{"compound": "anatase-type TiO2 containing 2 oxygen vacancies and 2 Ti-site Ca for every 8 formula units", "system": "most stable ordering identified (P-1), optimized at zero stress, undistorted anatase axes labeled so that a ≤ b", "method": "PBEsol", "remark": "the same calculation in PBEsol on the r2SCAN+rVV10 structure missed its lab check; the anatase cell is probably only metastable; the anatase cell is partly reconstructed", "aa component of the electronic dielectric tensor": 4.42, "ε^∞_bb": 4.19, "electronic (ion-clamped) permittivity along c": 4.58}
{"compound": "m-phase HfO2 (P21/c) with a tellurium content of 12.5% of all cations", "system": "cell and ions relaxed to zero stress, single Hf28Te4O64 SQS cell", "method": "PBEsol", "ε_r^S (static, mean)": 22.0, "ε_min^S (static, smallest principal value)": 19.0, "intermediate principal value of the clamped static dielectric tensor": 22.6, "maximum principal value of the clamped static dielectric tensor (constant strain)": 24.5}
{"compound": "(101) surface of α-cristobalite SiO2 with Si-CH3 groups at a coverage of 4.9 nm⁻²", "system": "surface C atom (bonded to 3 H, and to Cl of the adsorbate; 1.5 Å above the adsorbate-free surface's top heavy atom) beside reacted Cl2 (split into CH3Cl (with CH3 from the slab, with no bond to the surface) and Cl (on Si)), areal coverage of 0.61 per square nanometer", "method": "r2SCAN+rVV10", "remark": "other products may be lower", "bond length d(C-H) [Å]": 1.09, "length of the C-Cl bond to the adsorbed species [Å]": 1.79}
{"compound": "a regular O atom near the interface of amorphous Al2O3 on amorphous InGaZn4O7", "system": "6.7 Å into the amorphous InGaZn4O7 from interface 2, total charge +1, reaction: O-H → H on another O, sought towards the channel's middle", "method": "r2SCAN + transition-state theory with a kT/h prefactor", "remark": "one path at one site in one model; not checked against measurements", "decadic logarithm of the forward rate constant in 1/s, corrected for zero-point energy, at 125 °C": 3.4, "decadic logarithm of the forward rate constant in 1/s, corrected for zero-point energy, at 400 °C": 7.5}
{"compound": "substitutional niobium on an tantalum site in a-Ru50Ta50", "system": "averaged over the different sites", "method": "PBEsol on r2SCAN geometries", "remark": "the same calculation in r2SCAN missed its lab check; a learned potential made the glass; only 2 sites gave a value; sites were chosen for an easy hop of the host's atom", "vacancy-mechanism activation energy referenced to Ta self-diffusion, ΔE_m − E_b with E_b positive for attraction [eV]": -0.04}
{"compound": "the gas-phase dissociation SnMe2(NH2)⁺ → SnMe(NH2) + CH3⁺", "method": "ωB97M-V//ωB97X-D3(BJ)", "remark": "not checked against measurements", "reaction energy for dissociation at 0 K [eV]": 4.79}
{"compound": "3C-gallium monophosphide", "system": "Si at an interstitial site, under the most favourable growth conditions for the dopant, Δμ_Si = 0 eV relative to the elemental phase", "method": "r2SCAN with HSE06 band edges", "remark": "a lower state may be missing; not checked against measurements", "energy of formation for net charge +2 with the electron chemical potential at the VBM [eV]": 2.48, "energy of formation for net charge +1 with the electron chemical potential at the VBM [eV]": 3.84, "midgap formation energy [eV]": 4.74}
{"compound": "GeLi2Zn", "space_group": "P6_3/mmc, No. 194", "system": "crystal structure from r2SCAN", "method": "HSE06", "Fermi velocity averaged over the Fermi surface [×10⁵ m/s]": 7.55}
{"compound": "electron-induced heterolysis Ti(SH)2 → Ti(SH)⁺ + SH⁻ in the gas phase", "method": "CCSD(T)//ωB97X-D3(BJ)", "remark": "not checked against measurements", "minimum energy thermochemically required for the reaction at 0 K [eV]": 8.31}
{"compound": "low-density amorphous InGaZnO4 (5.53 g/cm³)", "system": "Ga atom (bonded to 4 O; 3.89 Å from the defect) at interstitial H (charge +1; as a hydroxyl; nearest metals Zn at 2.5 Å, Ga at 2.7 Å, In at 2.8 Å, Zn at 2.9 Å and Zn at 3.0 Å)", "method": "r2SCAN", "remark": "not checked against measurements; a learned potential made the glass; without the cell's charged background, about 0.2 eV higher per unit of positive charge; with the core hole its sign may differ", "initial-state chemical shift of the Ga 1s binding energy from its mean in the defect-free film [eV]": 0.36, "initial-state Ga 1s core-level binding energy shift relative to the same atom in the defect-free structure [eV]": 0.12}
{"compound": "the reaction SiFI* → SiI* + F* on Si-terminated C49-TiSi2(021) (axes a < c < b)", "method": "harmonic transition-state theory on RPBE//rev-vdW-DF2", "log10 of the forward rate constant in s⁻¹ at 200 °C": 4.7, "log10 of the forward rate constant in s⁻¹ at 300 °C": 6.1, "log10 of the forward rate constant in s⁻¹ at 400 °C": 7.1, "log10 of the backward rate constant in site⁻¹ s⁻¹ at 300 °C and unit coverages": 4.6}
{"compound": "the gas-phase dissociation GeMe3Cl → GeMe2Cl + CH3", "method": "B2GP-PLYP-D3(BJ)//ωB97X-D3(BJ)", "remark": "not checked against measurements", "bond strength (BDE, 0 K) [eV]": 3.37}
{"compound": "W(110) bearing 0.9 terrace Cl per nm²", "system": "etch step *WOCl + *Cl → WOCl2(g) (the W is an adatom, and takes Cl from the terrace), cell area 1.13 nm²", "method": "rev-vdW-DF2//r2SCAN+rVV10", "remark": "not checked against measurements; a higher saddle may lie on the way; a lower path may exist", "kinetic barrier [eV]": 1.28, "reverse barrier from the adsorbed products [eV]": 0.26}
{"compound": "a-InGaZnO (In:Ga:Zn = 1:3:2)", "system": "Zn atom (neighbours O at 1.91, 1.92 and 2.02 Å; H at 1.87 Å; nearest metal Ga at 2.96 Å; 1.87 Å from the defect) at interstitial H (charge -1; as H on metal; nearest metals Zn at 1.9 Å, In at 1.9 Å, Ga at 2.6 Å, In at 2.8 Å and Zn at 2.8 Å)", "method": "HSE06 ΔSCF on r2SCAN geometries", "remark": "not checked against measurements; a learned potential made the glass; usually not the lowest form at this charge; includes a lasting rearrangement of the glass; without the cell's charged background, about 0.2 eV higher per unit of positive charge", "core-electron binding energy shift ΔCEBE of Zn 2p from the Zn mean in the defect-free film [eV]": 0.06}
{"compound": "oxygen substituting for sulfur in a free-standing black-phosphorus-like puckered SnS monolayer", "method": "r2SCAN+rVV10 + spin-orbit coupling", "remark": "the same atoms are lower as another defect; such values missed their lab check", "trap level E_t − E_v (2-/0) [eV]": 2.01, "trap depth E_c − E_t (2-/0) [eV]": -0.22, "vacuum-aligned ε(0/-2) [eV]": -2.96}
{"compound": "formation of cyclo[C(CHCH2)CHCHCHCH]* and H* from cyclo[C(CHCH3)CHCHCHCH]* on the CoAl(110) facet with Al/Co termination", "method": "rev-vdW-DF2", "remark": "this method missed its lab check", "intrinsic activation energy of the surface step, from the adsorbed reactant [eV]": 0.26, "energy of the activated complex relative to the reactant in the gas phase [eV]": -2.14}